Simulation summary

r2SCAN molecular dynamics predicts that the tellurium recoil atom in antimony telluride (tetradymite structure, bonded to 3 Sb, 140-atom cell at 0 K, at r2SCAN+rVV10's lattice, kicked along [-1 0.34 0.66 -0.45], 100° from pointing at a bonded neighbour, on a line that passes 1.7 Å from the Te atom 3.5 Å ahead, one trajectory after a recoil of 17.2 eV) has a final number of antimony vacancies (V_Sb) of 0.00, a final number of tellurium vacancies (V_Te) of 0.00, a final N_int + N_off-site + N_antisite of 1, a number of atoms relocated to another lattice site of their own species of 0.00 and a final distance of the primary recoil atom from its original lattice site of 2.0 angstrom.